Computed values

[r2SCAN] Ca5Al6O14 (space group Cmc21): shear modulus G = 50 GPa, Young's modulus E = 130 GPa
[diffusion Monte Carlo on cohesion (with LDA's fixed nodes)] Al3 N1 O3 (space group R-3m, No. 166): diffusion Monte Carlo cohesive energy = 6.20 eV atom⁻¹